Simulation summary

compound & symmetry & theory & bulk modulus [GPa] & measured \\
\hline
Na2YBiTe2Se2 & P2/m & GGA-PBEsol & 34 & - \\
zinc-blende AlAs & F-43m & GGA-PBEsol & 72 & bulk modulus = 77 GPa (zincblende) \\
chalcopyrite zinc silicon nitride & - & GGA-PBEsol & 211 & - \\
trigonal MoTaNb$_2$C$_2$ & P3m1, trigonal & GGA-PBEsol & 255 & - \\
cubic Ti$_6$PtPd & Pm$\bar{3}$, cubic & PET-OMAD-S (machine-learned potential) & 142 & - \\
tetragonal CaNiCuSi$_2$ & I$\bar{4}$m2, tetragonal & HSE12s & 104 & - \\
tetragonal FeNi$_4$ & I4/m, tetragonal & SevenNet-0 (machine-learned potential) & 176 & - \\
trigonal W$_5$MoN$_6$ & P3m1, trigonal & PET-OMat-S (machine-learned potential) & 291 & - \\
CsRbAsBr5 & Imm2 & GGA-PBEsol & 11 & - \\
InGaAl2Sb4 & P-4m2 & PET-OMAD-S (machine-learned potential) & 47 & - \\
tetragonal LiAgSc$_2$Te$_4$ & I$\bar{4}$, tetragonal & GGA-PBEsol & 33 & - \\
Ca2MgNi2 & Immm & GGA-PBEsol & 52 & - \\
tetragonal Tl$_2$CdGeS$_4$ & I$\bar{4}$2m, tetragonal & LDA & 39 & - \\
rhombohedral CdAlSbSe & R3m, rhombohedral & GGA-PBEsol & 52 & - \\
cubic MgRuCoSi & F$\bar{4}$3m, cubic & SevenNet-0 (machine-learned potential) & 195 & - \\
tetragonal ZrNb$_2$W & P4/mmm, tetragonal & PET-OMat-S (machine-learned potential) & 141 & - \\